Simulation summary

We ran hybrid DFT (HSE06) on PtBa₂As₂ [C2/m] (remark: doubtful: it includes the strain energy of another functional's geometry) and found that its formation energy is -1.1 eV/atom.
When AlNdH₆ (112̄0) [R3̄m] (6.3 Å thick) is calculated with hybrid DFT (HSE06) (remark: doubtful: this k-mesh is coarse for a metal), the ionization potential is 6.2 eV.